Simulation summary

crystal, space group, case, theory, remark, defect formation energy [eV]
Be5 Hf1, "P6/mmm, hexagonal", "neutral Be antisite on the Hf site, 54-atom cell, Be-rich", GGA-PBEsol, doubtful: it includes the strain energy of another functional's geometry, 1.41
Ga2 Li4 Pd1 Pt1, "R3m, rhombohedral", "neutral Ga monovacancy (8-fold site), 32-atom cell, from the pure elements", PET-OMat-S (machine-learned potential), -, 1.64
Cd1 Te6 Zn5, "P1, triclinic", "neutral Te monovacancy (site 5 of 6), 24-atom cell, from the pure elements", PET-MAD-S 1.6+D3(BJ) (machine-learned potential), -, 3.23
As4 Mo5, "I4/m, tetragonal", "neutral Mo monovacancy (12-fold site), 27-atom cell, Mo-rich", GGA-PBEsol, -, 2.37
N5 Sc4 Y1, "Immm, orthorhombic", "neutral N monovacancy (site 3 of 3), 30-atom cell, from the pure elements", PET-OMAD-S (machine-learned potential), -, 3.61
Ge1 S1 Se1 Sn1, "R3m, rhombohedral", "neutral Se antisite on the Sn site, 28-atom cell, from the pure elements", WC, doubtful: it includes the strain energy of another functional's geometry, 2.01
Pt2GeSi, Pmc21, "neutral Ge vacancy, 32-atom cell, from the pure elements", r²SCAN, -, 0.60
Co3 Ir1, "P6̄m2, hexagonal", "neutral Co monovacancy (next to 12 Co), 36-atom cell, Co-rich", MACE-MPA-0 (machine-learned potential), -, 2.00
spinel CdIn2O4, Fd-3m, "neutral In interstitial, 28-atom cell, from the pure elements", GGA-PBE, -, 3.32
S3 Se1 Sn1 Ti1, "P3m1, trigonal", "neutral Ti antisite on the Sn site, under +1.6% of biaxial strain in the (0001) plane, 24-atom cell, from the pure elements", PBE+D3(BJ), -, -2.02
InGa2As3, Cm, "neutral Ga-on-In antisite, under +0.8% of biaxial strain in the (10-10) plane ({211} on the underlying cubic axes), 24-atom cell, from the pure elements", MACE-MPA-0 (machine-learned potential), -, -0.33
ordered Ta₀.₅Nb₀.₅C, "R3̄m, rhombohedral", "neutral C monovacancy (next to 6 Nb), 32-atom cell, from the pure elements", GGA-PBE, -, 0.23
AlAs, Pa-3, "neutral As-on-Al antisite, 32-atom cell, Al-rich", GGA-PBEsol, -, 1.96
Al2 Nb1 O12 Pb4 Ta1, "I4/mmm, tetragonal", "neutral O monovacancy (next to 1 Al and 1 Nb), 40-atom cell, from the pure elements", GGA-PBE, -, 5.02
As7 Ga1 In6, "P1, triclinic", "neutral native Ga interstitial, 28-atom cell, from the pure elements", r²SCAN, doubtful: it includes the strain energy of another functional's geometry, 2.53
Mo4 S3 Se4 Te1, "Pm, monoclinic", "neutral Te antisite on the Se site (site 1 of 4), 24-atom cell, from the pure elements", r²SCAN+D3(BJ)-ATM, doubtful: it includes the strain energy of another functional's geometry, 0.93
ordered Ga₀.₂₅Al₀.₇₅N, "P3m1, trigonal", "neutral Ga monovacancy, under +3% of biaxial strain in the (0001) plane, 32-atom cell, from the pure elements", DFT-LDA, doubtful: it includes the strain energy of another functional's geometry, 7.65
HfNbCN, P4/mmm, "neutral Hf vacancy, under +1.5% of biaxial strain in the (001) plane (on the ordered crystal's own axes), 32-atom cell, from the pure elements", SevenNet-l3i5 (machine-learned potential), -, 4.16
cadmoselite (cadmium(II) selenide), -, "neutral Cd monovacancy, 36-atom cell, Cd-rich", MACE-MPA-0 (machine-learned potential), -, 1.96
ordered Sn₀.₂₅Si₀.₂₅Ge₀.₅, "P4̄m2, tetragonal", "neutral native Sn interstitial, 32-atom cell, from the pure elements", revPBE+D3(BJ), doubtful: it includes the strain energy of another functional's geometry, 3.35
NbO (niobium(II) oxide), "Pm3̄m, cubic", "neutral interstitial H, 24-atom cell, O-rich", GGA-PBEsol, -, -0.52
LiMnO₂ (lithium manganese dioxide), "Fddd, orthorhombic", "neutral interstitial H, 32-atom cell, from the pure elements", GGA-PBEsol, -, 1.13
Bi1 Sb1 Te3, "R3m, rhombohedral", "neutral Te monovacancy (next to 3 Sb), 35-atom cell, from the pure elements", PBE+D3, doubtful: it includes the strain energy of another functional's geometry, 1.41
Si3 W2 Zr3, "P6₃/mcm, hexagonal", "neutral Si monovacancy, 32-atom cell, from the pure elements", PET-OMat-S (machine-learned potential), -, 2.87
ordered In₀.₂₅Al₀.₇₅Sb, "Amm2, orthorhombic", "neutral Al antisite on the In site, 32-atom cell, from the pure elements", WC, doubtful: it includes the strain energy of another functional's geometry, -0.25
C2 Co6 Mg1 Ti1, "P4/mmm, tetragonal", "neutral Ti antisite on the Co site (site 1 of 3), 40-atom cell, from the pure elements", GGA-PBEsol, -, 1.03
B2 NiMn, "Pm3̄m, cubic", "neutral Ni antisite on the Mn site, 32-atom cell, Ni-rich", PET-OMat-S (machine-learned potential), -, 0.17
Cd3SSe2, P-3m1, "neutral Se-on-S antisite, 24-atom cell, from the pure elements", GGA-PBEsol, -, 0.16
Os1 Ta2 V1, "Fm3̄m, cubic", "neutral vanadium antisite on the Ta site, 32-atom cell, from the pure elements", GGA-PBE, -, 0.23
ordered Sn₀.₁Si₀.₉, "Cm, monoclinic", "neutral Sn antisite on the Si site (site 9 of 9), 30-atom cell, Si-rich", GGA-PBEsol, -, -0.25
HfC, I4/mmm, "neutral C vacancy, under -0.8% of biaxial strain in the (001) plane, 32-atom cell, C-rich", MACE-MPA-0 (machine-learned potential), -, 1.48
Cd3 S2 Se3 Te1 Zn3, "P31m, trigonal", "neutral Te antisite on the Se site, 36-atom cell, from the pure elements", GGA-PBE, -, 0.42